First-principles data

compound & space group & case & functional & remark & surface energy [J/m²] \\
\hline
(001) tetragonal P2 Pd2 Rb1 surface & P4/mmm & - & r2SCAN & - & 0.31 \\
(0001) trigonal Ca1 Cu1 Li1 S4 Si1 surface & P31 & - & r2SCAN & perhaps lowered by a distortion & 0.45 \\
(10-1) monoclinic Ge1 In1 Te2 surface & P21/c & - & r2SCAN+rVV10 & perhaps lowered by a distortion & 0.27 \\
Cu2ZnGaSi2P3S3 & P31 & (0001) surface & r2SCAN+rVV10 & - & 0.93 \\
(310) tetragonal I1 Pb5 Te4 surface & I4/m & - & r2SCAN & perhaps lowered by a distortion & 0.16 \\
monoclinic Co4Al13 & C2/m & (100) surface, no spin & r2SCAN & - & 1.45 \\
(112) tetragonal Hg1 Mg5 Si1 surface & P4/mmm & - & r2SCAN & - & 0.64 \\
orthorhombic Si2ON2 (disilicon dinitride oxide) & Pbcn & (100) surface plane & r2SCAN & - & 2.71 \\
TiSnO3 & R3m & (11-20) surface & r2SCAN & - & 0.60 \\
(112) tetragonal ordered Mg0.5Zn0.5Br2 surface & I41cd & - & r2SCAN & may be polar & 0.30 \\
GaO & Imm2 & (110) surface & r2SCAN & - & 1.06 \\
orthorhombic GeF2 (germanium difluoride) & P212121 & (012) surface plane & r2SCAN+D4 & - & 0.24 \\
(111) orthorhombic Ag2 Hg1 O4 Si1 surface & Fmm2 & - & r2SCAN & - & 0.58 \\
(001) orthorhombic C4 Na3 S1 surface & Immm & - & r2SCAN & - & 0.20 \\
(041) orthorhombic B4 Ni1 Sm1 surface & Pbam & nonmagnetic calculation & r2SCAN & - & 1.84 \\
(101) monoclinic C3 V2 Zr2 surface & C2/m & - & r2SCAN & - & 2.34 \\